First-principles data

Within PBEsol, NiCoGe4 (R-3m) is found to have a density of states within about 0.2 eV of the Fermi level of 0.337 states/eV per atom, a shear modulus (Hill average) of 46.54 GPa, a Young's modulus (Hill average) of 124.9 GPa, an elastic constant C11 of 195.3 GPa, an elastic constant C12 of 100.4 GPa and an elastic constant C13 of 97.67 GPa. AgAl2BaSi (I4mm) was studied in HSE06, where its density of states within about 0.2 eV of the Fermi level equals 0.263 states/eV per atom. Within LDA, Ga2Au2S3Se (P3m1) (at 3 GPa) is found to have a density of states within about 0.2 eV of the Fermi level of 0.319 states/eV per atom. TiReB2 (Amm2) was studied in AM05, where its density of states within about 0.2 eV of the Fermi level equals 0.420 states/eV per atom and its mean Fermi velocity equals 4.726 10⁵ m/s. AlZrC2 (P4/mmm) was studied in r²SCAN-L, where its density of states within about 0.2 eV of the Fermi level equals 0.622 states/eV per atom and its mean Fermi velocity equals 4.437 10⁵ m/s. Within HSE06, bcc sodium (-2.25% biaxial strain in the (111) plane, other dimensions held) is found to have a density of states within about 0.2 eV of the Fermi level of 0.397 states/eV per atom, a mean Fermi velocity of 12.31 10⁵ m/s, an energy relative to the unstrained cell of 2.469 meV/atom and a mean in-plane stress, positive in tension of -0.497 GPa. Within PBEsol, FeNb3 (Fm-3m) is found to have a density of states within about 0.2 eV of the Fermi level of 0.664 states/eV per atom and a mean Fermi velocity of 4.245 10⁵ m/s. NiCoAu2Ca2P4 (C222) was studied in rVV10, where its density of states within about 0.2 eV of the Fermi level equals 0.470 states/eV per atom, its spin polarisation near the Fermi level equals -34.83 % and its largest spin moment on one atom equals 0.954 μB. Within rMS-RPBEl, Al2FeSi (P63/mmc) is found to have a density of states within about 0.2 eV of the Fermi level of 0.351 states/eV per atom. AgAu2SrGe (Imm2) was studied in r²SCAN+SOC, where its density of states within about 0.2 eV of the Fermi level equals 0.412 states/eV per atom. V2HfS2Se4 (P3m1) was studied in LDA, where its density of states within about 0.2 eV of the Fermi level equals 0.509 states/eV per atom, its spin polarisation near the Fermi level equals 34.07 % and its largest spin moment on one atom equals 1.046 μB. In2Cu4TiZr (P4/mmm) was studied in HSE06, where its density of states within about 0.2 eV of the Fermi level equals 0.359 states/eV per atom, its shear modulus (Hill average) equals 62.61 GPa, its Young's modulus (Hill average) equals 160.8 GPa, its elastic constant C11 equals 225.0 GPa, its elastic constant C12 equals 49.82 GPa and its elastic constant C13 equals 99.56 GPa. La4RuIr (Cmmm) was studied in vdW-DF, where its density of states within about 0.2 eV of the Fermi level equals 0.680 states/eV per atom. Within SCAN, body-centered cubic vanadium (started as bcc) is found to have a density of states within about 0.2 eV of the Fermi level of 1.728 states/eV per atom and a mean Fermi velocity of 4.084 10⁵ m/s. Within HSE06, Ru2NiGa (P4/mmm) is found to have a density of states within about 0.2 eV of the Fermi level of 0.547 states/eV per atom, a mean Fermi velocity of 5.473 10⁵ m/s, a shear modulus (Hill average) of 130.9 GPa, a Young's modulus (Hill average) of 336.1 GPa, an elastic constant C11 of 471.0 GPa and an elastic constant C12 of 83.95 GPa. BaSi2 (P6/mmm) (-1% biaxial strain in the (11-20) plane) was studied in HSE06, where its density of states within about 0.2 eV of the Fermi level equals 0.512 states/eV per atom, its mean Fermi velocity equals 6.666 10⁵ m/s, its energy relative to the unstrained cell equals -0.077 meV/atom and its mean in-plane stress, positive in tension equals -0.401 GPa. LiZr5 (P4/mmm) was studied in PBEsol, where its density of states within about 0.2 eV of the Fermi level equals 1.114 states/eV per atom, its shear modulus (Hill average) equals 30.56 GPa, its Young's modulus (Hill average) equals 78.18 GPa, its elastic constant C11 equals 127.7 GPa, its elastic constant C12 equals 25.53 GPa and its elastic constant C13 equals 48.76 GPa. Within r2SCAN, AlZr2 (I4/mcm) (+4.5% uniaxial strain along [100]) is found to have a density of states within about 0.2 eV of the Fermi level of 1.116 states/eV per atom, an energy relative to the unstrained cell of 11.69 meV/atom and a uniaxial stress, positive in tension of 4.138 GPa. SnTaS3Se (P3m1) was studied in r²SCAN-L, where its density of states within about 0.2 eV of the Fermi level equals 0.361 states/eV per atom. Within r²SCAN-L, YPd2B2C (yttrium palladium borocarbide) (I4/mmm) is found to have a density of states within about 0.2 eV of the Fermi level of 0.466 states/eV per atom. ordered LaP0.5Sb0.5 (P4/mmm) was studied in PBEsol, where its density of states within about 0.2 eV of the Fermi level equals 0.116 states/eV per atom. Within HSE06, AlMo2Ru (Ama2) is found to have a density of states within about 0.2 eV of the Fermi level of 0.542 states/eV per atom. Within LDA, Ag2CuTa4 (Cmmm) is found to have a density of states within about 0.2 eV of the Fermi level of 0.823 states/eV per atom. Within optB86b-vdW, Ca2BiSb2 (Immm) is found to have a density of states within about 0.2 eV of the Fermi level of 0.423 states/eV per atom. Within HSE06, Al3Ag2Ta (P4mm) is found to have a density of states within about 0.2 eV of the Fermi level of 0.382 states/eV per atom. WSi3C4 (Amm2) was studied in TM, where its density of states within about 0.2 eV of the Fermi level equals 0.385 states/eV per atom. ordered Ti0.5Zr0.5 (I4/mmm) was studied in r2SCAN, where its density of states within about 0.2 eV of the Fermi level equals 1.443 states/eV per atom. ZnCu3N (Pm-3m) was studied in LDA, where its density of states within about 0.2 eV of the Fermi level equals 0.418 states/eV per atom. MgCdInBi (Pmmm) (-2.4% uniaxial strain along [001]) was studied in r²SCAN+SOC, where its density of states within about 0.2 eV of the Fermi level equals 0.381 states/eV per atom and its mean Fermi velocity equals 9.336 10⁵ m/s. Within PBEsol, BAl3P2Sb2 (Cm) is found to have a density of states within about 0.2 eV of the Fermi level of 0.090 states/eV per atom. Within optB88-vdW, NiVBaP2 (I-4m2) (+1.6% biaxial strain in the (110) plane, other dimensions held) is found to have a density of states within about 0.2 eV of the Fermi level of 0.421 states/eV per atom, a spin polarisation near the Fermi level of 54.61 % and a largest spin moment on one atom of 0.984 μB. Cu3Pt (Pm-3m) (+2.4% biaxial strain in the (001) plane, other dimensions held) was studied in r2SCAN, where its density of states within about 0.2 eV of the Fermi level equals 0.451 states/eV per atom, its mean Fermi velocity equals 5.934 10⁵ m/s, its energy relative to the unstrained cell equals 16.76 meV/atom and its mean in-plane stress, positive in tension equals 8.424 GPa.